First-principles data

| Crystal | Case | Functional | Remark | Result |
|---|---|---|---|---|
| fluorinated monoclinic HfO2 (001) slab, 7.6 bridging F per nm², 0.9 O per nm² replaced by 2 F each | 1.05 nm² cell | r2SCAN+rVV10 | a rebuilt layer, which a real surface needn't reach; from a provisional projection; the starting surface has a lower form | ICOHP before modification, averaged over the intact back bonds to the F and O neighbors of surface Hf that goes on to bind 1 added F -4.36 eV; bond-averaged ICOHP after surface treatment for the surviving backbonds to F and O of a surface Hf atom with 1 newly attached F -4.43 eV |
| fluorinated monoclinic ZrO2(001), with 7.5 bridging F per nm², after adsorbing 1.9 HF per nm² | 1.07 nm² cell | r2SCAN+rVV10 | from a provisional projection | ICOHP before modification, averaged over the intact back bonds to the F and O neighbors of surface Zr that goes on to bind 1 added F -4.61 eV; bond-averaged ICOHP after surface treatment for the surviving backbonds to F and O of a surface Zr atom with 1 newly attached F -3.79 eV |
| HF/fluorinated α-Al2O3(0001), θ(HF) = 2.9 nm⁻², bridging F before adsorption 15.3 nm⁻² | 1.37 nm² cell | r2SCAN+rVV10 | a rebuilt layer, which a real surface needn't reach; from a provisional projection | ICOHP before modification, averaged over the intact back bonds to the F and O neighbors of surface Al that goes on to bind 1 added F -4.71 eV; bond-averaged ICOHP after surface treatment for the surviving backbonds to F and O of a surface Al atom with 1 newly attached F -5.04 eV |
| fluorinated wurtzite ZnO(0001), with 5.6 bridging F per nm², after adsorbing 3.7 HF per nm² | 1.08 nm² cell | r2SCAN+rVV10 | a rebuilt layer, which a real surface needn't reach; from a provisional projection; the polar slab has an unscreened field | ICOHP before modification, averaged over the intact back bonds to the F and O neighbors of surface Zn that goes on to bind 1 added F -1.84 eV; bond-averaged ICOHP after surface treatment for the surviving backbonds to F and O of a surface Zn atom with 1 newly attached F -1.84 eV |